Relaxed structures from a DFT study of Nb on Al's site in Al8SbAs7 (F-43m)

They can include metastable forms and reference structures, such as a clean host or a free molecule. Learned potentials proposed many of the starting structures, and made any amorphous part.

A periodic cell (Al31As28NbSb4, charge +1, atomic moments summing to 0.7 μB), relaxed in r2SCAN with forces of up to 0.15 eV/Å left:
64
Lattice="0 11.485 0 -11.485 0 0 0 0 11.485" pbc="T T T"
As -2.855 2.867 0.005
Al -4.296 1.43 1.427
Al -1.418 4.315 1.419
Al -10.046 7.185 1.424
Al -7.168 10.065 1.416
Al -9.981 1.503 1.477
Al -7.228 4.257 1.474
Al -4.241 7.244 1.47
Al -1.478 10.004 1.476
As -5.735 2.871 2.845
As -2.866 5.747 2.844
As -5.737 8.619 2.845
As -8.607 0.002 2.852
As -2.849 0.009 2.857
As -11.478 2.879 2.855
As -8.606 5.751 2.853
As -11.476 8.632 2.859
Al -7.233 1.498 4.227
Al -9.988 4.257 4.231
Al -1.473 7.224 4.211
Al -4.261 10.019 4.205
Al -1.416 1.437 4.292
Al -4.28 4.286 4.263
Al -7.187 7.205 4.273
Al -10.046 10.066 4.293
As -11.477 0.005 5.721
Sb -5.732 0.018 5.724
As -8.625 2.861 5.723
As -2.861 2.868 5.718
As -5.782 5.683 5.7
Sb -11.473 5.754 5.727
As -8.614 8.619 5.718
As -2.854 8.655 5.75
Al -10.053 1.428 7.154
Al -4.24 1.5 7.223
Al -1.443 4.212 7.194
Al -7.213 4.269 7.177
Al -9.985 7.243 7.221
Nb -4.323 7.153 7.194
Al -7.273 10.044 7.189
Al -1.391 10.09 7.195
As -8.617 0.028 8.608
As -2.854 0.021 8.607
As -11.452 2.866 8.607
As -5.741 2.868 8.601
As -8.612 5.744 8.595
As -2.8 5.692 8.636
As -11.466 8.624 8.607
As -5.763 8.705 8.618
Al -7.169 1.441 10.046
Al -1.474 1.505 9.988
Al -4.255 4.216 10.01
Al -10.041 4.316 10.045
Al -7.25 7.228 9.991
Al -9.98 10.007 9.986
Al -1.39 7.207 10.07
Al -4.271 10.1 10.073
Sb -11.473 0.009 11.475
As -5.737 0.016 11.48
As -8.603 2.882 11.467
As -11.467 5.745 11.479
Sb -5.732 5.75 11.468
As -8.606 8.627 11.477
As -2.857 8.624 11.469

A periodic cell (Al63As56NbSb8, charge +2), relaxed in r2SCAN:
128
Lattice="-11.485 0 11.485 0 11.485 11.485 -11.485 11.485 0" pbc="T T T"
Sb 0.001 0.002 0.001
As -8.622 8.626 0.008
As -2.854 0.009 2.863
As -5.735 2.872 2.87
As -0.004 2.87 2.866
As -8.613 5.75 2.87
As -2.87 5.738 2.878
As -11.478 8.627 2.866
As -5.747 8.615 2.879
As -8.614 11.48 2.869
Al -4.314 4.315 4.313
Al -7.17 7.17 4.312
Al -10.04 10.049 4.315
Al -12.918 12.931 4.315
As -8.612 2.873 5.746
As -2.871 2.879 5.736
Sb -11.473 5.75 5.749
As -5.741 5.744 5.742
Sb -0.013 5.74 5.737
As -8.605 8.613 5.736
As -2.872 8.612 5.748
As -11.48 11.489 5.73
Sb -5.745 11.472 5.737
As -8.62 14.349 5.738
As -14.342 8.627 5.752
Sb -17.219 11.496 5.75
Al -7.17 4.315 7.168
Al -9.966 7.239 7.239
Al -4.312 7.174 7.172
Al -7.234 9.988 7.241
Al -12.867 10.103 7.227
Al -10.056 12.915 7.187
Al -15.73 13.004 7.24
Al -12.982 15.737 7.24
As -8.624 0.012 8.629
As -11.479 2.866 8.626
As -5.748 2.879 8.614
As -8.606 5.736 8.613
As -14.341 5.753 8.626
As -2.873 5.75 8.61
As -17.218 8.63 8.627
As -11.467 8.619 8.615
As -5.736 8.613 8.611
As -0.016 8.614 8.612
As -14.353 11.5 8.618
As -8.61 11.492 8.612
As -2.87 11.467 8.613
As -5.747 14.334 8.605
As -11.478 14.36 8.612
As -8.632 17.225 8.609
Al -10.042 4.315 10.049
Al -7.233 7.241 9.986
Al -9.974 10.004 10.003
Al -4.318 10.051 10.049
Al -12.967 12.995 10.001
Al -15.728 15.737 9.986
Al -12.918 18.652 10.049
Al -12.866 7.234 10.104
Al -15.745 10.104 10.103
Al -18.655 12.93 10.051
Al -7.183 12.908 10.062
Al -10.062 15.788 10.061
As -14.343 2.865 11.489
As -8.618 2.87 11.48
As -11.482 5.732 11.488
Sb -5.746 5.739 11.472
Sb -17.22 5.751 11.495
As -14.354 8.62 11.502
As -8.609 8.614 11.49
As -2.871 8.614 11.466
As -17.239 11.492 11.493
Sb -11.48 11.49 11.488
As -5.742 11.487 11.484
As -14.356 14.361 11.489
As -8.612 14.359 11.479
As -11.483 17.228 11.484
Al -12.921 4.315 12.927
Al -10.054 7.189 12.912
Al -18.655 10.048 12.928
Al -7.181 10.063 12.907
Al -15.782 12.919 12.915
Al -4.321 12.916 12.915
Al -12.906 15.788 12.906
Al -10.055 18.649 12.917
Al -15.734 18.719 12.947
Al -15.73 7.241 13.002
Al -12.965 10.004 12.993
Al -21.476 12.977 12.979
Al -9.986 12.983 12.981
Al -18.719 15.734 12.965
Al -7.242 15.728 12.984
Al -12.983 21.469 12.962
As -8.623 5.734 14.346
As -5.745 8.607 14.334
As -17.233 14.35 14.35
As -14.361 17.223 14.335
As -11.477 8.614 14.357
As -14.356 11.493 14.356
As -8.612 11.481 14.356
As -11.488 14.358 14.356
Al -12.982 7.244 15.734
Al -15.725 9.988 15.734
Al -18.719 12.967 15.737
Al -7.24 12.983 15.727
Al -21.488 15.734 15.736
Al -15.75 15.749 15.747
Al -9.985 15.728 15.726
Al -18.712 18.706 15.744
Al -12.946 18.683 15.686
Al -15.771 21.51 15.684
Al -10.061 10.064 15.786
Al -12.905 12.907 15.784
As -8.634 8.61 17.224
As -11.483 11.488 17.226
As -14.361 14.334 17.22
As -17.255 17.202 17.197
Al -12.918 10.051 18.649
Al -10.053 12.92 18.646
Nb -15.807 18.645 18.649
Al -15.733 12.948 18.718
Al -12.944 15.685 18.678
Al -18.706 15.75 18.703
Al -21.505 18.72 18.718
Al -18.77 21.513 18.686
Al -12.983 12.963 21.47
Al -15.776 15.685 21.508
Al -18.767 18.687 21.508
Al -21.492 21.471 21.472

A periodic cell (Al63As56NbSb8, atomic moments summing to 1.4 μB), relaxed in r2SCAN with forces of up to 0.11 eV/Å left:
128
Lattice="-11.485 0 11.485 0 11.485 11.485 -11.485 11.485 0" pbc="T T T"
As -2.866 2.861 0.016
As -8.625 8.617 0.019
Sb -11.483 11.485 0.002
As -2.867 0.019 2.858
As -5.737 2.87 2.872
As -0.005 2.87 2.872
As -8.613 5.745 2.872
As -2.872 5.737 2.871
As -11.467 8.617 2.86
As -5.746 8.612 2.872
As -8.614 11.48 2.873
Al -4.312 4.312 4.311
Al -7.174 7.174 4.311
Al -10.049 10.054 4.313
Al -12.917 12.921 4.313
As -8.613 2.87 5.748
As -2.873 2.871 5.739
Sb -11.485 5.74 5.744
As -5.742 5.742 5.743
Sb 0 5.743 5.743
As -8.613 8.611 5.739
As -2.871 8.613 5.748
As -14.299 8.67 5.688
Sb -17.227 11.482 5.744
As -11.472 11.497 5.74
Sb -5.74 11.484 5.743
As -8.621 14.348 5.746
Al -7.174 4.312 7.173
Al -9.992 7.237 7.238
Al -4.311 7.175 7.174
Al -7.236 9.991 7.237
Al -12.895 10.075 7.176
Al -10.052 12.919 7.177
Al -15.732 12.978 7.238
Al -12.979 15.734 7.237
As -8.627 0.019 8.618
As -11.469 2.861 8.619
As -5.746 2.871 8.612
As -8.613 5.738 8.613
As -2.87 5.748 8.614
As -11.49 8.613 8.618
As -5.737 8.614 8.614
As -0.006 8.613 8.614
As -14.355 11.479 8.616
As -8.614 11.488 8.615
As -2.871 11.479 8.614
As -11.481 14.355 8.615
As -5.749 14.351 8.616
As -8.618 17.218 8.614
As -14.311 5.696 8.66
As -17.28 8.667 8.668
Al -7.236 7.237 9.99
Al -9.99 9.991 9.992
Al -12.979 12.98 9.991
Al -15.732 15.734 9.99
Al -10.05 4.313 10.054
Al -12.898 7.169 10.073
Al -15.797 10.075 10.076
Al -4.311 10.055 10.054
Al -18.658 12.921 10.053
Al -7.175 12.915 10.055
Al -10.056 15.795 10.054
Al -12.915 18.659 10.055
As -8.613 2.871 11.481
As -11.474 5.738 11.496
Sb -5.74 5.743 11.485
As -14.354 8.613 11.48
As -8.614 8.612 11.49
As -2.871 8.613 11.479
As -17.231 11.497 11.498
Sb -11.484 11.485 11.486
As -5.743 11.483 11.486
As -14.356 14.355 11.489
As -8.613 14.356 11.48
As -11.485 17.225 11.486
Sb -5.742 17.225 11.484
Al -12.916 4.312 12.92
Al -10.053 7.175 12.917
Al -18.658 10.055 12.922
Al -7.175 10.053 12.916
Al -15.794 12.92 12.918
Al -4.314 12.919 12.915
Al -12.917 15.795 12.915
Al -10.053 18.654 12.917
Al -15.733 7.237 12.978
Al -12.978 9.991 12.979
Al -21.474 12.98 12.98
Al -9.99 12.98 12.98
Al -18.721 15.735 12.977
Al -7.236 15.733 12.98
Al -15.732 18.723 12.979
Al -12.979 21.477 12.977
As -8.622 5.744 14.348
As -17.225 14.348 14.349
As -11.48 8.613 14.356
As -5.75 8.611 14.354
As -14.356 11.489 14.356
As -8.613 11.479 14.356
As -11.49 14.356 14.357
As -14.358 17.218 14.353
Al -12.98 7.237 15.733
Al -15.732 9.991 15.733
Al -18.721 12.977 15.734
Al -7.237 12.979 15.734
Al -21.477 15.734 15.733
Al -9.99 15.732 15.734
Al -12.959 18.717 15.708
Al -15.734 21.498 15.706
Al -10.055 10.053 15.795
Al -12.916 12.915 15.795
Al -15.797 15.781 15.783
Al -18.675 18.654 15.78
As -8.616 8.612 17.22
As -11.484 11.484 17.226
As -14.355 14.352 17.221
As -17.265 17.188 17.191
Al -12.916 10.055 18.658
Al -10.055 12.919 18.656
Al -15.733 12.979 18.723
Al -12.962 15.711 18.723
Al -18.673 15.781 18.66
Al -21.476 18.722 18.723
Nb -15.783 18.689 18.665
Al -18.749 21.497 18.722
Al -12.979 12.977 21.477
Al -15.733 15.71 21.494
Al -18.748 18.717 21.496
Al -21.478 21.476 21.475

A periodic cell (Al63As56NbSb8, charge -1, atomic moments summing to 1.7 μB), relaxed in r2SCAN:
128
Lattice="-11.485 0 11.485 0 11.485 11.485 -11.485 11.485 0" pbc="T T T"
As -2.867 2.864 0.018
As -8.621 8.618 0.016
As -2.867 0.021 2.86
As -5.739 2.873 2.87
As -0.006 2.871 2.869
As -8.612 5.747 2.869
As -2.871 5.735 2.866
As -11.463 8.618 2.858
As -5.75 8.614 2.865
As -8.612 11.481 2.871
Al -4.308 4.309 4.307
Al -7.175 7.176 4.306
Al -10.052 10.06 4.31
Al -12.91 12.918 4.31
As -8.612 2.872 5.744
As -2.87 2.87 5.734
As -5.743 5.742 5.741
Sb 0 5.741 5.738
As -8.614 8.615 5.733
As -2.87 8.614 5.747
As -14.295 8.674 5.7
As -11.474 11.496 5.745
As -8.625 14.346 5.744
Al -7.176 4.309 7.175
Al -9.993 7.239 7.234
Al -4.31 7.175 7.173
Al -7.239 9.991 7.236
Al -12.909 10.06 7.172
Al -10.052 12.919 7.169
Al -15.731 12.975 7.235
Al -12.98 15.73 7.237
As -8.621 0.019 8.614
As -11.463 2.862 8.613
As -5.747 2.869 8.611
As -8.615 5.738 8.611
As -2.87 5.748 8.613
As -11.489 8.615 8.611
As -5.736 8.614 8.613
As -0.002 8.615 8.612
As -14.354 11.48 8.612
As -8.612 11.494 8.613
As -2.87 11.483 8.613
As -11.478 14.356 8.614
As -8.614 17.22 8.612
As -14.299 5.706 8.668
As -17.266 8.669 8.668
Al -7.239 7.237 9.989
Al -9.988 9.987 9.983
Al -7.17 12.921 10.048
Al -12.983 12.98 9.985
Al -15.731 15.729 9.988
Al -10.052 15.798 10.05
Al -10.051 4.313 10.055
Al -12.911 7.176 10.053
Al -15.795 10.058 10.053
Al -4.309 10.055 10.052
Al -18.657 12.918 10.055
Al -12.914 18.661 10.052
Sb -11.484 0.003 11.481
As -8.613 2.871 11.476
As -11.473 5.75 11.492
As -14.356 8.614 11.476
As -8.613 8.615 11.488
As -2.868 8.617 11.48
As -17.221 11.494 11.49
Sb -11.487 11.482 11.481
As -5.742 11.486 11.484
As -14.354 14.356 11.49
As -8.613 14.357 11.478
Sb -17.225 17.228 11.487
As -11.485 17.228 11.486
Al -12.909 4.313 12.914
Al -10.052 7.174 12.917
Al -7.173 10.05 12.917
Al -18.658 10.061 12.914
Al -15.797 12.917 12.915
Al -4.308 12.92 12.917
Al -12.92 15.797 12.919
Al -10.048 18.662 12.915
Al -15.732 7.238 12.973
Al -12.986 9.986 12.979
Al -21.472 12.982 12.98
Al -9.991 12.978 12.977
Al -18.727 15.73 12.98
Al -7.232 15.737 12.973
Al -15.729 18.726 12.984
Al -12.976 21.479 12.981
As -8.624 5.75 14.344
As -17.222 14.346 14.342
As -11.48 8.615 14.355
As -5.749 8.615 14.356
As -14.356 11.492 14.356
As -8.612 11.481 14.355
As -11.489 14.357 14.355
As -14.355 17.222 14.357
Al -12.981 7.237 15.727
Al -15.731 9.987 15.726
Al -18.723 12.983 15.728
Al -7.232 12.977 15.735
Al -21.473 15.73 15.725
Al -9.991 15.737 15.734
Al -12.967 18.738 15.711
Al -15.718 21.485 15.714
Al -10.052 10.052 15.794
Al -12.921 12.921 15.795
Al -15.805 15.782 15.778
Al -18.672 18.654 15.783
As -8.616 8.616 17.218
Sb -17.227 11.484 17.222
As -11.486 11.487 17.226
As -14.357 14.359 17.22
As -17.291 17.166 17.163
Sb -11.495 17.229 17.225
Sb -17.226 22.961 17.226
Al -18.675 15.784 18.648
Al -12.916 10.055 18.66
Al -10.049 12.918 18.658
Al -15.734 12.985 18.72
Al -12.97 15.716 18.735
Al -21.471 18.721 18.72
Nb -15.794 18.658 18.651
Al -18.738 21.482 18.733
As -17.234 14.361 20.094
Al -12.978 12.987 21.473
Al -15.718 15.717 21.481
Al -18.74 18.736 21.48
Al -21.47 21.477 21.473
Sb -17.225 17.23 22.956

A periodic cell (Al63As56NbSb8, charge +1, atomic moments summing to 0.7 μB), relaxed in r2SCAN:
128
Lattice="-11.485 0 11.485 0 11.485 11.485 -11.485 11.485 0" pbc="T T T"
As -2.862 2.867 0.003
As -8.625 8.62 0.013
Sb -11.485 11.484 0.003
As -5.734 2.873 2.868
As -0.005 2.87 2.869
As -8.608 5.747 2.868
As -2.87 5.737 2.874
As -11.47 8.621 2.866
As -5.747 8.614 2.874
As -14.345 11.491 2.87
As -8.611 11.48 2.871
Al -4.311 4.313 4.311
Al -7.171 7.171 4.311
Al -10.043 10.052 4.315
Al -12.914 12.924 4.317
As -8.61 2.871 5.743
As -2.87 2.875 5.738
Sb -11.474 5.744 5.744
As -5.74 5.743 5.742
Sb -0.007 5.741 5.74
As -14.306 8.635 5.743
As -8.608 8.612 5.737
As -2.871 8.614 5.748
Sb -17.218 11.493 5.745
As -11.474 11.492 5.739
Sb -5.742 11.476 5.742
As -8.624 14.345 5.747
Al -7.172 4.312 7.17
Al -9.978 7.238 7.239
Al -4.31 7.175 7.174
Al -7.236 9.988 7.241
Al -12.879 10.089 7.205
Al -10.054 12.915 7.185
Al -15.73 12.992 7.24
Al -12.98 15.734 7.241
As -8.629 0.02 8.621
As -11.47 2.863 8.62
As -5.748 2.875 8.614
As -14.298 5.724 8.628
As -8.608 5.736 8.614
As -2.872 5.748 8.613
As -17.279 8.649 8.632
As -11.473 8.618 8.619
As -5.736 8.614 8.614
As -0.01 8.614 8.614
As -14.355 11.49 8.619
As -8.611 11.49 8.617
As -2.869 11.473 8.614
As -5.746 14.34 8.614
As -11.479 14.357 8.616
As -8.627 17.218 8.614
Al -7.235 7.239 9.989
Al -9.979 9.996 10.002
Al -12.975 12.988 9.999
Al -15.729 15.733 9.989
Al -10.044 4.311 10.052
Al -12.882 7.204 10.088
Al -15.774 10.081 10.079
Al -4.313 10.052 10.053
Al -18.659 12.925 10.052
Al -7.176 12.908 10.062
Al -10.06 15.791 10.062
Al -12.917 18.655 10.053
As -8.613 2.871 11.484
Sb -17.218 5.748 11.484
As -11.476 5.736 11.492
Sb -5.745 5.738 11.477
As -14.359 8.616 11.487
As -8.607 8.614 11.495
As -2.87 8.613 11.476
As -17.235 11.491 11.49
Sb -11.482 11.489 11.486
As -5.74 11.483 11.489
As -14.357 14.358 11.494
As -8.61 14.357 11.481
As -11.486 17.227 11.488
Al -12.917 4.312 12.921
Al -10.052 7.183 12.917
Al -18.658 10.05 12.922
Al -7.175 10.058 12.917
Al -15.791 12.919 12.919
Al -4.314 12.916 12.917
Al -12.912 15.792 12.915
Al -10.053 18.651 12.918
Al -15.731 7.238 12.99
Al -12.975 9.997 12.982
Al -21.475 12.978 12.98
Al -9.987 12.981 12.98
Al -18.72 15.734 12.977
Al -7.233 15.732 12.976
Al -15.734 18.717 12.963
Al -12.979 21.47 12.974
As -5.742 8.608 14.348
As -14.361 17.222 14.35
As -8.624 5.74 14.351
As -11.481 8.615 14.354
As -14.357 11.49 14.354
As -8.611 11.482 14.357
As -17.229 14.354 14.361
As -11.488 14.356 14.356
Al -12.98 7.241 15.733
Al -15.729 9.989 15.732
Al -18.721 12.972 15.741
Al -7.232 12.981 15.727
Al -21.483 15.73 15.738
Al -9.984 15.731 15.726
Al -12.951 18.7 15.699
Al -15.749 21.491 15.709
Al -10.06 10.059 15.787
Al -12.911 12.909 15.787
Al -15.776 15.776 15.78
Al -18.692 18.683 15.765
As -8.629 8.615 17.22
As -11.484 11.486 17.224
As -14.359 14.341 17.218
As -17.282 17.203 17.216
Al -10.054 12.921 18.648
Al -12.915 10.053 18.654
Al -15.732 12.962 18.72
Al -12.947 15.692 18.694
Al -18.692 15.758 18.685
Al -21.489 18.72 18.721
Nb -15.797 18.66 18.671
Al -18.765 21.514 18.697
Al -12.977 12.97 21.471
Al -15.751 15.706 21.488
Al -18.758 18.7 21.503
Al -21.484 21.474 21.473

A periodic cell (Al31As28NbSb4, charge +2), relaxed in HSE06:
64
Lattice="0 11.485 0 -11.485 0 0 0 0 11.485" pbc="T T T"
Sb -11.474 0.01 -0.001
As -2.861 2.871 0.003
As -8.614 8.623 0.003
As -2.863 8.621 0.002
Al -4.305 1.429 1.431
Al -1.419 4.305 1.423
Al -10.055 7.179 1.432
Al -7.179 10.065 1.424
Al -9.985 1.499 1.49
Al -7.234 4.25 1.478
Al -4.247 7.237 1.479
Al -1.479 10.005 1.486
As -2.869 5.739 2.844
As -5.745 8.615 2.844
As -2.857 -0.001 2.87
As -5.741 2.87 2.86
As -0.001 2.872 2.864
As -8.613 5.742 2.86
As 0.001 8.626 2.87
As -8.612 11.483 2.865
Al -7.236 1.49 4.238
Al -9.993 4.248 4.238
Al -1.469 7.197 4.207
Al -4.287 10.015 4.207
Al -1.42 1.428 4.299
Al -4.257 4.268 4.258
Al -7.216 7.227 4.258
Al -10.056 10.064 4.299
Sb -5.73 0.01 5.739
As -8.616 2.868 5.736
As -2.869 2.855 5.727
As -5.76 5.724 5.689
Sb -11.474 5.754 5.739
As -8.629 8.615 5.727
As -0.003 11.48 5.733
As -2.907 8.577 5.799
Al -10.056 1.428 7.169
Al -4.245 1.495 7.233
Al -1.452 4.205 7.182
Al -7.213 4.271 7.207
Nb -4.354 7.129 7.203
Al -9.989 7.239 7.233
Al -7.279 10.032 7.182
Al -1.394 10.09 7.226
As -8.613 0.013 8.617
As -2.862 0.015 8.611
As -11.47 2.871 8.618
As -5.745 2.863 8.605
As -8.621 5.739 8.605
As -2.823 5.748 8.62
As -11.468 8.622 8.611
As -5.736 8.661 8.62
Al -1.479 1.498 9.998
Al -4.277 4.213 10.014
Al -7.272 7.207 10.014
Al -9.986 10.005 9.998
Al -7.176 1.437 10.056
Al -10.047 4.308 10.056
Al -1.379 7.232 10.094
Al -4.252 10.104 10.094
As -5.745 0.008 11.482
As -8.61 2.874 11.474
As -11.476 5.739 11.482
Sb -5.734 5.75 11.476

A periodic cell (Al31As28NbSb4, charge +1, net moment 1 μB), relaxed in HSE06:
64
Lattice="0 11.485 0 -11.485 0 0 0 0 11.485" pbc="T T T"
As -2.856 2.867 0.005
Al -4.298 1.431 1.425
Al -1.42 4.315 1.421
Al -10.047 7.183 1.424
Al -7.168 10.062 1.419
Al -9.981 1.502 1.48
Al -7.225 4.26 1.471
Al -4.241 7.242 1.475
Al -1.478 10.003 1.476
As -5.733 2.874 2.846
As -2.864 5.748 2.849
As -5.736 8.62 2.849
As -8.606 0.001 2.854
As -2.853 0.01 2.855
As -11.479 2.879 2.856
As -8.603 5.751 2.855
As -11.477 8.626 2.86
Al -7.233 1.5 4.229
Al -9.987 4.256 4.233
Al -1.481 7.229 4.221
Al -4.258 10.018 4.211
Al -1.417 1.433 4.292
Al -4.277 4.287 4.266
Al -7.185 7.207 4.276
Al -10.048 10.063 4.292
As -11.475 0.005 5.723
Sb -5.73 0.019 5.721
As -8.62 2.865 5.728
As -2.86 2.866 5.717
As -5.767 5.693 5.703
Sb -11.473 5.759 5.724
As -8.614 8.62 5.719
As -2.87 8.649 5.755
Al -10.052 1.431 7.157
Al -4.24 1.499 7.223
Al -1.448 4.219 7.192
Al -7.205 4.276 7.177
Nb -4.323 7.15 7.194
Al -9.984 7.242 7.222
Al -7.266 10.04 7.189
Al -1.397 10.085 7.187
As -8.614 0.024 8.607
As -2.853 0.017 8.603
As -11.457 2.87 8.606
As -5.742 2.868 8.6
As -8.61 5.744 8.596
As -2.816 5.698 8.632
As -11.471 8.624 8.601
As -5.747 8.698 8.61
Al -7.169 1.44 10.047
Al -1.476 1.503 9.987
Al -4.257 4.216 10.01
Al -10.041 4.316 10.044
Al -7.246 7.231 9.986
Al -9.981 10.002 9.985
Al -1.395 7.209 10.066
Al -4.269 10.099 10.072
Sb -11.47 0.01 11.473
As -5.737 0.014 11.48
As -8.604 2.881 11.467
As -11.472 5.745 11.476
Sb -5.729 5.756 11.463
As -8.604 8.623 11.477
As -2.86 8.622 11.47

A periodic cell (Al31As28NbSb4, net moment 2 μB), relaxed in HSE06:
64
Lattice="0 11.485 0 -11.485 0 0 0 0 11.485" pbc="T T T"
As -5.743 0.014 0.005
As -2.862 2.859 0.014
As -11.47 5.741 0.005
As -8.625 8.621 0.014
Al -4.306 1.43 1.431
Al -1.429 4.312 1.429
Al -10.054 7.178 1.431
Al -7.172 10.055 1.429
Al -9.989 1.495 1.488
Al -7.232 4.252 1.483
Al -4.247 7.237 1.486
Al -1.489 9.995 1.486
As -2.862 0.015 2.857
As -5.737 2.865 2.855
As -0.001 2.874 2.865
As -8.619 5.747 2.855
As -2.866 5.741 2.863
As -11.468 8.622 2.857
As -5.743 8.618 2.862
As -8.61 11.483 2.866
Al -7.232 1.492 4.246
Al -9.992 4.252 4.246
Al -1.473 7.241 4.225
Al -4.243 10.011 4.225
Al -1.428 1.433 4.304
Al -4.307 4.295 4.287
Al -7.188 7.177 4.287
Al -10.051 10.056 4.304
As -11.473 0.011 5.731
Sb -5.738 0 5.735
As -8.622 2.862 5.738
As -2.869 2.869 5.729
As -5.785 5.698 5.689
Sb 0.001 5.746 5.735
As -8.614 8.615 5.729
As -2.824 8.66 5.696
Al -10.053 1.431 7.166
Al -4.247 1.492 7.23
Al -1.471 4.226 7.226
Al -7.193 4.291 7.164
Al -9.992 7.236 7.23
Nb -4.312 7.172 7.192
Al -7.257 10.013 7.226
Al -1.412 10.072 7.163
As -8.622 0.02 8.612
As -11.464 2.862 8.612
As -5.744 2.872 8.606
As -8.612 5.74 8.606
As 0 8.619 8.607
As -2.865 11.483 8.607
As -2.813 5.692 8.663
As -5.792 8.67 8.663
Al -7.172 1.437 10.048
Al -1.49 1.492 9.988
Al -4.245 4.223 10.011
Al -10.047 4.312 10.048
Al -7.261 7.239 10.011
Al -9.991 9.994 9.988
Al -1.408 7.178 10.068
Al -4.306 10.076 10.068
Sb -11.48 0.004 11.48
As -8.61 2.874 11.474
Sb -5.738 5.746 11.475
As -2.867 8.617 11.474

A periodic cell (Al31As28NbSb4, charge -1, net moment 3 μB), relaxed in HSE06:
64
Lattice="0 11.485 0 -11.485 0 0 0 0 11.485" pbc="T T T"
As -5.742 0.007 0.011
As -2.869 2.861 0.018
As -11.477 5.742 0.011
As -8.623 8.615 0.018
Al -4.308 1.435 1.428
Al -1.438 4.31 1.436
Al -10.048 7.176 1.428
Al -7.174 10.045 1.436
Al -9.991 1.493 1.49
Al -7.227 4.257 1.484
Al -4.249 7.234 1.485
Al -1.495 9.989 1.484
As -2.862 0.027 2.846
As -11.457 8.621 2.846
As -5.739 2.863 2.858
As -0.005 2.87 2.869
As -8.621 5.745 2.859
As -2.874 5.74 2.875
As -5.744 8.61 2.875
As -8.614 11.478 2.869
Al -1.461 7.247 4.216
Al -4.237 10.023 4.216
Al -1.433 1.432 4.313
Al -7.237 1.49 4.251
Al -9.994 4.247 4.251
Al -4.336 4.307 4.311
Al -7.177 7.148 4.311
Al -10.052 10.051 4.313
As -2.74 8.744 5.627
As -11.463 0.021 5.738
As -8.627 2.857 5.74
As -2.869 2.877 5.734
As -5.798 5.686 5.735
Sb -0.006 5.742 5.74
As -8.607 8.615 5.734
Sb -5.742 11.477 5.74
Nb -4.247 7.237 7.104
Al -10.049 1.435 7.166
Al -4.25 1.493 7.231
Al -7.188 4.295 7.17
Al -9.991 7.234 7.231
Al -1.402 10.082 7.167
Al -1.487 4.241 7.256
Al -7.243 9.997 7.256
As -8.624 0.019 8.615
As -11.465 2.86 8.615
As -5.748 2.869 8.611
As -8.615 5.736 8.611
As -2.853 5.7 8.65
As -5.784 8.631 8.65
As -0.004 8.613 8.611
As -2.871 11.48 8.611
Al -1.499 1.494 9.991
Al -4.237 4.232 9.993
Al -1.432 7.149 10.046
Al -7.252 7.246 9.993
Al -9.99 9.985 9.991
Al -4.334 10.052 10.046
Al -7.17 1.43 10.052
Al -10.054 4.314 10.052
Sb -11.483 0.001 11.479
As -8.61 2.874 11.477
Sb -5.738 5.746 11.464
As -2.87 8.614 11.466

A periodic cell (Al31As28NbSb4, charge -2, net moment 4 μB), relaxed in HSE06:
64
Lattice="0 11.485 0 -11.485 0 0 0 0 11.485" pbc="T T T"
As -5.737 0.018 0.003
As -2.862 2.85 0.02
As -11.466 5.747 0.003
As -8.634 8.621 0.02
Al -4.304 1.442 1.436
Al -1.432 4.302 1.427
Al -10.042 7.18 1.436
Al -7.182 10.052 1.426
Al -9.992 1.492 1.49
Al -7.238 4.246 1.498
Al -4.243 7.241 1.486
Al -1.506 9.978 1.506
As -2.864 0.04 2.848
As -11.444 8.62 2.848
As -5.738 2.863 2.867
As -0.002 2.871 2.869
As -8.62 5.746 2.867
As -2.868 5.731 2.853
As -5.753 8.616 2.853
As -8.613 11.482 2.869
Al -1.479 7.254 4.19
Al -4.23 10.005 4.19
Al -1.436 1.437 4.314
Al -7.238 1.49 4.255
Al -9.994 4.246 4.255
Al -4.331 4.321 4.305
Al -7.163 7.153 4.305
Al -10.047 10.048 4.314
As -2.766 8.718 5.598
As -11.477 0.007 5.747
As -8.616 2.868 5.746
As -2.872 2.882 5.728
As -5.751 5.733 5.721
Sb -0.02 5.749 5.736
As -8.602 8.612 5.728
Sb -5.735 11.463 5.736
Al -10.047 1.437 7.164
Al -4.246 1.497 7.231
Al -7.159 4.325 7.153
Al -9.987 7.238 7.231
Nb -4.217 7.267 7.184
Al -1.448 10.036 7.161
Al -1.499 4.239 7.265
Al -7.244 9.985 7.265
As -8.625 0.022 8.611
As -11.461 2.859 8.611
As -5.749 2.877 8.602
As -8.607 5.734 8.602
As -0.009 8.61 8.604
As -2.874 11.475 8.604
As -2.847 5.678 8.69
As -5.806 8.637 8.69
Al -7.174 1.439 10.042
Al -1.504 1.492 9.979
Al -4.239 4.217 10.007
Al -10.045 4.31 10.042
Al -7.267 7.245 10.007
Al -1.442 7.159 10.041
Al -9.992 9.98 9.979
Al -4.325 10.041 10.041
As -8.612 2.872 11.472
Sb -5.744 5.74 11.474
As -2.867 8.617 11.469
Sb -0.007 11.477 11.48
